DFT results

When the point defect Cᵢ in rhombohedral GeTe is calculated with DD-RSH-CAM, the C–Ge nearest-neighbour bond length for charge -2 is 2.02 Å.